{"formula": "Mg3B2N4", "sg": "R-3m", "xc": "r2SCAN", "calculated minimum vertical gap between the valence and conduction bands [eV]": 2.16}
{"formula": "BaSrTiF6", "sg": "Pc", "xc": "r2SCAN+U", "calculated minimum vertical gap between the valence and conduction bands [eV]": 1.99}
{"formula": "Ac3MgAgAs4", "sg": "R3m", "xc": "HSE06", "calculated minimum vertical gap between the valence and conduction bands [eV]": 1.07}
{"formula": "Cu2VO5", "sg": "Pnnm", "xc": "HSE06", "calculated minimum vertical gap between the valence and conduction bands [eV]": 2.00, "crystal density [g cm⁻³]": 4.00}
{"formula": "MgZnMo2N4", "sg": "P-3m1", "xc": "HSE06", "calculated minimum vertical gap between the valence and conduction bands [eV]": 2.59}
{"formula": "FeOsO4", "sg": "P-421m", "xc": "HSE06", "calculated minimum vertical gap between the valence and conduction bands [eV]": 1.57}
{"formula": "Sr3AsN", "sg": "Pnma", "xc": "HSE06", "calculated minimum vertical gap between the valence and conduction bands [eV]": 1.56}
{"formula": "TiV5O8", "sg": "Cm", "xc": "r2SCAN+U", "calculated minimum vertical gap between the valence and conduction bands [eV]": 0.48}
{"formula": "Bi2SbTe5", "sg": "P-3m1", "xc": "r2SCAN+rVV10", "calculated minimum vertical gap between the valence and conduction bands [eV]": 0.33}
{"formula": "LaPtNbO6", "sg": "Pc", "xc": "r2SCAN", "calculated minimum vertical gap between the valence and conduction bands [eV]": 1.02}
{"formula": "Cu2HfO3", "sg": "P21/c", "xc": "r2SCAN", "calculated minimum vertical gap between the valence and conduction bands [eV]": 1.28}
{"formula": "CaGeO2(O2)", "sg": "P21/c", "xc": "r2SCAN+rVV10", "calculated minimum vertical gap between the valence and conduction bands [eV]": 3.88}